{"formula": "O10 Sb2 Ta1 V1", "sg": "No. 38", "xc": "PBE", "remark": "doubtful: it includes the strain energy of another functional's geometry", "formation energy per atom [eV per atom]": -1.62}
{"formula": "hexagonal Ni2In", "xc": "PBE", "formation energy per atom [eV per atom]": -0.03}
{"formula": "ScVH2", "sg": "Pmmm", "xc": "PBEsol", "formation energy per atom [eV per atom]": -0.34}
{"formula": "Pd3NiGeSi3", "sg": "Pm", "xc": "r2SCAN", "remark": "doubtful: it includes the strain energy of another functional's geometry", "formation energy per atom [eV per atom]": -0.45}
{"formula": "ZrNb3O8", "sg": "Cmmm", "xc": "r2SCAN", "formation energy per atom [eV per atom]": -2.94}
{"formula": "Mo3 Se4 Te4 W1", "sg": "No. 6", "xc": "rev-vdW-DF2", "formation energy per atom [eV per atom]": -0.41}
{"formula": "Au7 Ni1", "sg": "No. 225", "xc": "PET-OMat-S (machine-learned potential)", "formation energy per atom [eV per atom]": 0.05}
{"formula": "Al2 Cd3 O6", "sg": "No. 160", "xc": "PBE", "remark": "doubtful: it includes the strain energy of another functional's geometry", "formation energy per atom [eV per atom]": -1.71}